Calculated properties

* orthorhombic MnAuSi2 (space group Pmma, #51): r2SCAN meta-GGA ΔE_f -0.1 eV atom⁻¹
* monoclinic Ge3O5 (space group P2_1/c, #14): r2SCAN meta-GGA ΔE_f -1.6 eV atom⁻¹